formula	space group	system	functional	valence band maximum below the vacuum level [eV]
Cs2GeBr6	Fm-3m, #225	(110) surface plane, 7.5 Å thick film	GGA-PBEsol	6.39
KCd2Zn2As3	R-3m, #166	(11-20) surface plane, 10.5 Å thick film	r²SCAN	4.16